First-principles data

tetragonal HgIF (P4/nmm) was studied in r2SCAN+D3, where its density equals 8.38 g/cm³.
Within r2SCAN+U, TiF3 (C2/c) is found to have a density of 3.15 g/cm³ and an energy above competing phases of -182 meV/atom. Experimentally, TiF3 (hexagonal, R-3c) has a density of 2.98 g/cm³ (298 K).
orthorhombic Sc(CN2)Cl (Pmma) was studied in DFT-r2SCAN, where its density equals 2.35 g/cm³, its energy above competing phases equals 45 meV/atom and its cohesive energy equals 5.74 eV/atom.
Sillén-type BaBiO2Br was studied in r2SCAN+rVV10, where its density equals 6.71 g/cm³, its energy above competing phases equals -76 meV/atom and its cohesive energy equals 4.58 eV/atom.